[PBEsol] cubic scandium lutetium gallium oxide Sc6LuGaO (space group F-43m), on the lattice of Y6LuGaO: density of states N(E) averaged over approximately EF ± 0.2 eV = 0.913 states/eV per atom
[MGGAC] cyclohexasulfur (elemental sulfur), +1.5% biaxial strain in the (0001) plane (remark: doubtful): conduction-band effective mass = 1.48 m0
[r2SCAN+D3(BJ)] rhombohedral ordered In0.75Ga0.25Se0.75S0.25 (space group R3m): conduction-band effective mass = 0.13 m0
[r2SCAN] hexagonal scandium germanide Sc5Ge3 (space group P63/mcm), +3% biaxial strain in the (0001) plane, other dimensions held: direction-averaged in-plane stress σip (positive for tension) = 6.777 GPa
[rev-vdW-DF2] rhombohedral PbSrAsBr (space group R3m): imaginary refractive index (193 nm) = 1.449
[r2SCAN+D3(BJ)] trigonal TiPt4S4Se6 (space group P3m1), +4.5% shear strain between [1-100] and [0001]: density of states N(E) averaged over approximately EF ± 0.4 eV = 0.186 states/eV per atom, strain energy per atom = 2.257 meV atom⁻¹, shear stress τ = 0.726 GPa
[TASK] monoclinic silver chromium tin sulfide Ag2Cr2SnS6 (space group C2/m), C2/m order with 33% unlike pairs: maximum local spin moment = 3.374 μB
[PBEsol] TiMn (space group P4/nmm): ΔHf = -0.09 eV/atom
[r2SCAN+D3(BJ)] ZnAs2F12 (space group P-1), at 1.5 GPa: mean atomic volume = 11.3 Å3/atom
[r2SCAN] orthorhombic BaAlInPo4 (space group I222): median photon energy of the optical transitions = 3.962 eV
[HSE06] monoclinic SnPb2STe2 (space group C2/m), C2/m order: calculated energy band gap = 0.39 eV
[r2SCAN] orthorhombic NiCuAl2 intermetallic (space group Cmme), on the lattice of IrCuAl2: density of states N(E) averaged over approximately EF ± 0.2 eV = 0.354 states/eV per atom
[HSE06] monoclinic ordered Hf0.5Zr0.5Si2C3 (space group Cm): shortest center-to-vertex distance in the Hf coordination polyhedron = 2.123 Å, longest Hf–X distance (X = first-shell neighbor) = 2.192 Å
[r2SCAN] orthorhombic Bi2WO6 (bismuth tungsten oxide) (space group Aea2), -4.5% biaxial strain in the (001) plane, other dimensions held (remark: doubtful): mh* (harmonic average over directions) = 1.779 m0
[GW (G₀W₀@PBEsol)] trigonal Li2SnF6 (lithium hexafluorostannate) (space group P321): calculated lowest direct band-gap energy E_dir = 9.666 eV
[r2SCAN] NbWMn2 (space group P4/mmm), P4/mmm order with 67% unlike pairs: density = 11.75 g/cm3, average nearest-neighbor distance = 2.602 Å, length of lattice vector a = 6.019 Å, unit cell dimension c = 6.033 Å
[r2SCAN] rhombohedral strontium lanthanum tantalum oxide Sr2LaTaO6 (space group R-3): second-order elastic constant C33 = 190.0 GPa, second-order elastic constant C44 = 37.37 GPa, Poisson's ratio (Hill) = 0.339, longitudinal wave velocity of the polycrystalline aggregate = 5.487 km/s, transverse acoustic velocity vT in polycrystalline form = 2.710 km/s, Debye characteristic temperature from elastic data = 365.0 K
[PET-OMat-S (machine-learned potential)] rock-salt lead monotelluride, +3.6% shear strain between [110] and [001]: strain energy per atom = 1.379 meV atom⁻¹, shear stress τ = 0.344 GPa
[r2SCAN] triclinic lanthanum palladium platinum silicide La4PdPt3Si4 (space group P1), P1 order: density of states N(E) averaged over approximately EF ± 0.4 eV = 0.602 states/eV per atom, energy relative to the C2 ordering = 0.299 meV atom⁻¹
[PET-OMAD-S (machine-learned potential)] monoclinic ordered Ga0.5Al0.5N (space group C2/m): mean atomic volume = 8.9 Å3/atom
[LDA] TaSn2PtS8 (space group P2/m) (remark: doubtful: the average over energy may be far from the value at the Fermi level itself, and can even change the other way): density of states N(E) averaged over approximately EF ± 0.4 eV = 0.237 states/eV per atom
[MACE-MPA-0 (machine-learned potential)] HfCr2C2 (space group R-3m): mean atomic volume = 10.9 Å3/atom
[r2SCAN] RbCrSe2 (space group C2/c): calculated energy band gap = 0.48 eV
[PBEsol] rhombohedral Ag3VSSe3 (space group R3m): bulk modulus K = 27 GPa